Simulation summary

## galena (lead sulfide), Ni interstitial
r2SCAN+rVV10 with HSE06 band edges results
remark: a lower state may be missing; a further charge may be stable; this method missed its lab check
lowest stable net charge: 0.00 e

## tellurantimony (antimony telluride), Re replacing Sb
r2SCAN+rVV10 with HSE06 band edges results
remark: a charge may not be stable; this method missed its lab check
lowest stable net charge: -1 e

## ordered GeSe$_{0.25}$S$_{0.75}$ (space group P-1, no. 2), P interstitial, atomically ordered alloy
DD-RSH-CAM results
remark: a lower state may be missing; a further charge may be stable; this method missed its lab check
lowest stable net charge: -1 e

## hexagonal La2O3 (space group P-3m1), interstitial Ta
HSE06 results
remark: a lower state may be missing; this method missed its lab check
lowest stable net charge: -1 e

## 3R-MoS2 (space group R3m), Pt on Mo's site
HSE06 results
remark: a charge may not be stable
lowest stable net charge: -2 e

## Al4Sb3As (space group P-43m), Ru on Al's site, an ordered alloy
DD-RSH-CAM results
remark: a charge may not be stable
lowest stable net charge: -2 e

## ordered AlSb$_{0.5}$As$_{0.5}$ (space group P-4m2, no. 115), Rh replacing Al, atomically ordered alloy
r2SCAN+rVV10 with HSE06 band edges results
lowest stable net charge: -1 e

## ordered Ga$_{0.75}$Al$_{0.25}$P (space group P-43m, no. 215), Li replacing Al, atomically ordered alloy
HSE06 results
lowest stable net charge: -2 e

## rutile magnesium fluoride (space group P4$_{2}$/mnm, no. 136), Ru interstitial
DD-RSH-CAM results
remark: a lower state may be missing; a further charge may be stable; this method missed its lab check
lowest stable net charge: -2 e

## B-niobium pentoxide, Pt replacing Nb
HSE06 results
remark: a lower state may be missing; a further charge may be stable
lowest stable net charge: -3 e

## wurtzite ZnO (space group P63mc), interstitial Pt
r2SCAN with HSE06 band edges results
remark: a further charge may be stable; a lower state may be missing
lowest stable net charge: 0.00 e

## MgZnSe2 (space group P-4m2), interstitial Pd, an ordered alloy
HSE06 results
remark: a lower state may be missing; a further charge may be stable; this method missed its lab check
lowest stable net charge: 0.00 e

## Zn4SeS3 (space group P-43m), As on Zn's site, an ordered alloy
r2SCAN with HSE06 band edges results
lowest stable net charge: -1 e

## luzonite Ga$_{0.75}$Al$_{0.25}$As (space group P-43m, no. 215), Mg interstitial, atomically ordered alloy
DD-RSH-CAM results
remark: a further charge may be stable; a lower state may be missing; the guest may have taken a host atom's site; this method missed its lab check
lowest stable net charge: 0.00 e

## ScAl7N8 (space group Cm), Ag on Al's site, an ordered alloy, on the 2a site with 4 N neighbours at a mean 1.91 Å
HSE06 results
lowest stable net charge: -2 e

## ferroelectric orthorhombic zirconia, Re replacing Zr
r2SCAN with HSE06 band edges results
remark: a further charge may be stable
lowest stable net charge: -5 e

## ordered In$_{0.25}$Al$_{0.75}$As (space group P-43m, no. 215), Cr replacing Al, atomically ordered alloy
r2SCAN with HSE06 band edges results
remark: a charge may not be stable; this method missed its lab check
lowest stable net charge: -2 e

## ordered Ga$_{0.125}$Al$_{0.875}$N (space group Cm, no. 8), Li replacing Al, chemically ordered alloy, 2a site, 4 N neighbors, mean bond length 1.90 Å
r2SCAN with HSE06 band edges results
remark: a lower state may be missing; a further charge may be stable
lowest stable net charge: -2 e

## orthorhombic germanium selenide, Cd replacing Ge
HSE06 results
remark: a charge may not be stable
lowest stable net charge: -2 e

## ordered Mg$_{0.75}$Cd$_{0.25}$Te (space group P-43m, no. 215), Cl interstitial, atomically ordered alloy
HSE06 results
remark: a lower state may be missing; a further charge may be stable; this method missed its lab check
lowest stable net charge: -1 e

## Ga7AlAs8 (space group F-43m), Rh on Al's site, an ordered alloy
HSE06 results
remark: a charge may not be stable
lowest stable net charge: -2 e

## YAl$_{3}$N$_{4}$ (space group Cm, no. 8), Au replacing Al, chemically ordered alloy, 2a site, 4 N neighbors, mean bond length 1.96 Å
r2SCAN with HSE06 band edges results
lowest stable net charge: -2 e

## hexagonal cadmium selenide, Re replacing Cd
HSE06 results
lowest stable net charge: 0.00 e

## rhombohedral lanthanum aluminate (space group R-3c, no. 167), Ni interstitial
DD-RSH-CAM results
remark: a lower state may be missing; a further charge may be stable; this method missed its lab check
lowest stable net charge: 0.00 e